Simulation summary

At the optB88-vdW//r2SCAN+rVV10 level, H2O adsorbed on a full inhibitor layer of butanethiol (bound by BuSH → C4H9S* + ½ H2; 6.1 per nm²) on bare W(110) surface (1.48 nm² surface unit cell) (remark: r2SCAN+rVV10 missed its lab check on layers' densities and losses; includes a rearrangement of the surface) shows a molecular adsorption energy (negative if bound) of -0.02 eV.
According to rev-vdW-DF2//r2SCAN+rVV10, MoCl5 adsorbed on a full inhibitor layer of (dimethylamino)trimethylsilane (bound by SiMe3(NMe2) + F* → C2H6N* + SiC3H9F; 2.5 per nm²), less one molecule per cell, on fluorine-functionalized amorphous HfO$_2$ at a coverage of 6.7 F/nm² (1.19 nm² surface unit cell) (remark: not checked against measurements; one patch of a glass that a learned potential made; the slab has a lower form) has a molecular adsorption energy (negative if bound) of -1.29 eV.
According to rev-vdW-DF2//r2SCAN+rVV10, dicarbonyl(cyclopentadienyl)cobalt adsorbed on a full inhibitor layer of acetic acid (bound by AcOH + OH* → C2H3O2* + H2O; 3.4 per nm²), less one molecule per cell, on amorphous SiO$_2$ surface with an OH density of 4.1 nm⁻² (1.45 nm² surface unit cell) (remark: not checked against measurements; one patch of a glass that a learned potential made; the slab has a lower form) has a molecular adsorption energy (negative if bound) of -0.61 eV.
According to rev-vdW-DF2//r2SCAN+rVV10, (tert-butylimido)tris(dimethylamido)tantalum adsorbed on a full inhibitor layer of aniline (bound by aniline → C6H6N* + ½ H2; 5.4 per nm²), less one molecule per cell, on bare Cu(111) surface (1.48 nm² surface unit cell) (remark: not checked against measurements) has a molecular adsorption energy (negative if bound) of -0.61 eV.
At the optB88-vdW//r2SCAN+rVV10 level, SiH3(NSi2H6) adsorbed on a full inhibitor layer of aniline (bound by aniline → C6H6N* + ½ H2; 4.5 per nm²) on clean (100) surface of TiN (1.78 nm² surface unit cell) (remark: not checked against measurements; its electronic state is in doubt) shows a molecular adsorption energy (negative if bound) of -0.47 eV.
According to rev-vdW-DF2//r2SCAN+rVV10, tricarbonyl(trimethylenemethane)ruthenium adsorbed on a full inhibitor layer of (dimethylamino)trimethylsilane (bound by SiMe3(NMe2) → SiC5H14N* + ½ H2; 1.9 per nm²) on bare Ru(0001) surface (1.57 nm² surface unit cell) (remark: not checked against measurements; it binds more strongly between the inhibitors) has a molecular adsorption energy (negative if bound) of -0.33 eV.